Computed values

Within rev-vdW-DF2, a (10-11)-oriented surface of TiRh3 (P6_3/mmc) (slab thickness = 9.5 Å) (remark: doubtful: it includes the strain energy of another functional's geometry) is found to have a surface formation energy of 2.7 J/m2.
Within DFT-PBEsol, a neutral Sb-on-Ga antisite defect (Sb_Ga) in GaAl5Sb6 (R3) (48-atom supercell, elemental reference states) is found to have a formation energy of 1.5 eV.
A Pb-on-In substitution (Pb_In) in ScInS2 (R-3m) (1-in-7 replacement) was studied in DFT (LDA) (remark: doubtful), where its total magnetization of the cell equals 0.332 μB and its largest local magnetic moment (spin contribution) equals 0.109 μB.
A (100) film of HfGe2BiO8 (about 10 Å thick) was studied in DFT-PBEsol, where its a-axis lattice constant equals 6.376 Å, its b-axis lattice constant equals 6.831 Å, its mean nearest-neighbour distance equals 1.832 Å and its height difference Δz between the highest and lowest atoms equals 9.360 Å.
Within HSE12, a (110)-oriented surface of CdSnO2 (P2_1/m) (slab thickness = 8.3 Å) is found to have an electron affinity (EA) of 3.1 eV.
A P-on-S substitution (P_S) (site 5 of 8) in Sn3Pt2S8Se2 (P3m1) (1-in-24 replacement) was studied in r2SCAN+D3(BJ), where its a-axis lattice constant equals 3.656 Å, its c-axis length equals 28.04 Å, its avg. dopant–NN distance (3 neighbors) equals 2.352 Å and its relative change in mean atomic volume equals -0.903 %.
Within DFT-PBEsol, a Co-on-Ni substitution (Co_Ni) in Mg2PdNi (P4/mmm) (Co doping level: 25%) is found to have a density of electronic states g(E) within roughly 0.4 eV on either side of the Fermi level of 0.438 states/eV per atom, a spin polarization ratio near the Fermi energy of -4.61 %, a total magnetization of the cell of 0.231 μB and a largest local magnetic moment (spin contribution) of 0.350 μB.
Within DFT-PBEsol, a C-on-B substitution (C_B) (10-fold site) in Mn5B3 (Fmmm) (1-in-12 replacement) is found to have a density of electronic states g(E) within roughly 0.4 eV on either side of the Fermi level of 0.869 states/eV per atom, a spin polarization ratio near the Fermi energy of 27.72 %, a total magnetization of the cell of 25.85 μB and a largest local magnetic moment (spin contribution) of 1.347 μB.
Within MACE-MPA-0 (machine-learned potential), a neutral Al-site vacancy (V_Al) in CaPtZnAl2 (I4mm) (25-atom supercell, elemental reference states) is found to have a formation energy of 1.6 eV.
Within v2-sregTM, a thin (010)-oriented layer of La3In2 (≈7 Å thick, In → Al substitution at the outermost In sites) is found to have an electron work function of 4.0 eV.
A neutral Ga-on-Al antisite defect (Ga_Al) (next to 1 P and 3 Sb) in ordered Ga0.2Al0.8P0.4Sb0.6 (Imm2) (30-atom supercell) was studied in DFT-HSE06, where its calculated widest band gap in the vicinity of the Fermi level equals 1.360 eV and its calculated energy of the lowest unoccupied state relative to the highest occupied state equals 1.360 eV.
A neutral Y-site vacancy (V_Y) in a sheet of YHSe2 (32-atom supercell, elemental reference states) was studied in r2SCAN+D3(BJ)-ATM, where its formation energy equals 8.4 eV.